DFT results

When tetragonal Ru2Ge3(001) surface (terminated by a half layer of RuGe2, with Ru beneath, from the bulk band edges) is calculated with r²SCAN, the ionization potential is 4.46 eV.
When SrY2RhO6(001) surface (space group No. 14) (O-terminated, with O and SrRh beneath, from the bulk band edges) is calculated with r²SCAN, the ionization potential is 3.92 eV.
When the (11-1) surface of AgSnO(AsO4) (space group C2/c) (ending in O over Sn, from the bulk band edges) is calculated with r²SCAN, the ionization potential is 6.26 eV.
We ran HSE06 on Ba6SnNb4O18(10-14) surface (space group No. 166) (BaO-terminated, with Ba beneath, from the bulk band edges) and found that its ionization potential is 5.66 eV.
We ran r²SCAN on the (20-1) surface of CaAl4O7 (space group C2/c) (ending in Al over 2 O, from the bulk band edges) and found that its ionization potential is 7.10 eV.
When praseodymium oxyselenide(0001) surface (space group No. 164) (O-terminated, with Pr beneath, from the bulk band edges) is calculated with r²SCAN (remark: 4f levels left out), the ionization potential is 4.67 eV.
We ran HSE06 on the (100) surface of YP3O9 (space group P21/m) (ending in O over 5 O, from the bulk band edges) and found that its ionization potential is 9.43 eV.
We ran r2SCAN+rVV10 on the (20-1) surface of Tl2Sn2S3 (space group C2/c) (ending in TlSnS over S, from the bulk band edges) and found that its ionization potential is 4.53 eV.
When the (100) surface of Cu2InAlSeS3 (space group P1) (ending in Cu over S and Cu, from the bulk band edges) is calculated with HSE06, the ionization potential is 5.95 eV.
When the (010) surface of BiZrO4 (space group P-1) (ending in 2 O over Bi, from the bulk band edges) is calculated with HSE06, the ionization potential is 6.28 eV.
We ran HSE06 on Sr3CaMn2O8(001) surface (space group No. 99) (O-terminated, with Sr, MnO2 and Ca beneath, from the bulk band edges) and found that its ionization potential is 4.62 eV.
When AuGeP(001) surface (space group No. 5) (Ge-terminated, with Au beneath, from the bulk band edges) is calculated with r²SCAN, the ionization potential is 4.68 eV.
We ran r2SCAN+rVV10 on Mg2Cd2Te3Se(11-1) surface (space group No. 5) (CdTe-terminated, with Te beneath, from the bulk band edges) and found that its ionization potential is 6.10 eV.
When K2Y4Cu4Se9(100) surface (space group No. 12) (terminated by a half layer of Se, with K beneath, from the bulk band edges) is calculated with HSE06, the ionization potential is 4.71 eV.
We ran HSE06 on Hf2MoO6(01-1) surface (space group No. 2) (O-terminated, with O and Hf2MoO2 beneath, from the bulk band edges) and found that its ionization potential is 6.38 eV.
We ran HSE06 on BeAs2(11-1) surface (space group No. 15) (Be3As3-terminated, with 4 As beneath, from the bulk band edges) and found that its ionization potential is 5.06 eV.